Simulation summary

DFT (r2SCAN) run on Cu4Ag5 (P-3m1) finished: density of states N(E) averaged over approximately E_F ± 0.4 eV = 0.278 states/eV per atom
DFT (r2SCAN) run on CrCoP2 (Pmc21) finished: density of states N(E) averaged over approximately E_F ± 0.4 eV = 0.409 states/eV per atom, near-E_F spin polarization = -17.22 %, maximum site-projected spin moment = 1.486 μ_B
MS0 run on AuSc5Mg4 (P4/mmm), substitutional Ag impurity at the Mg site (8-fold site), substitution level 1/16 finished: density of states N(E) averaged over approximately E_F ± 0.4 eV = 0.822 states/eV per atom
DFT (PBEsol) run on ZnPd14Sc (P4/mmm), neutral Pd vacancy (site 3 of 5), cell size N_atoms = 32 finished: density of states N(E) averaged over approximately E_F ± 0.4 eV = 1.132 states/eV per atom
hybrid DFT (HSE06) run on PdSrPO5 (C2/c) finished: density of states N(E) averaged over approximately E_F ± 0.4 eV = 0.084 states/eV per atom
HISS run on In3Ti4Hf2 (C2/m) finished: density of states N(E) averaged over approximately E_F ± 0.4 eV = 0.499 states/eV per atom
DFT (PBEsol) run on Pt2Ti2Se7Te (Pm) finished: density of states N(E) averaged over approximately E_F ± 0.4 eV = 0.391 states/eV per atom
rev-vdW-DF2 run on Bi2Lu2Cs2S (I4/mmm), neutral Bi vacancy, cell size N_atoms = 35 finished: density of states N(E) averaged over approximately E_F ± 0.4 eV = 0.189 states/eV per atom
DFT (r2SCAN) run on TaCaAs2 (R-3m), substitutional Sr impurity at the Ca site, substitution level 1/7 finished: density of states N(E) averaged over approximately E_F ± 0.4 eV = 0.422 states/eV per atom
MS1 run on Ga3InAu4Sr2 (P-4m2), neutral Ga vacancy (4-fold site), cell size N_atoms = 30 finished: density of states N(E) averaged over approximately E_F ± 0.4 eV = 0.442 states/eV per atom
r2SCAN+SOC run on Ta3Ag (Pm-3n) finished: density of states N(E) averaged over approximately E_F ± 0.4 eV = 1.099 states/eV per atom
hybrid DFT (HSE06) run on Ti3Mo13 (Amm2), neutral Mo vacancy (site 4 of 7), 32-atom cell finished: density of states N(E) averaged over approximately E_F ± 0.4 eV = 0.615 states/eV per atom
DFT (PBEsol) run on Ti8CN3 (P-4m2), substitutional B impurity at the N site (site 1 of 2), substitution level 1/6 finished: density of states N(E) averaged over approximately E_F ± 0.4 eV = 0.633 states/eV per atom
HLE17 run on Pb2FeLiO6 (R3) finished: density of states N(E) averaged over approximately E_F ± 0.4 eV = 0.032 states/eV per atom, near-E_F spin polarization = 97.49 %, maximum site-projected spin moment = 3.993 μ_B
WC run on Nb2AuC (R-3m), neutral Nb vacancy, 28-atom cell finished: density of states N(E) averaged over approximately E_F ± 0.4 eV = 0.527 states/eV per atom
r2SCAN+rVV10+SOC run on Ga3PtNb2 (P63/mmc) finished: density of states N(E) averaged over approximately E_F ± 0.4 eV = 0.366 states/eV per atom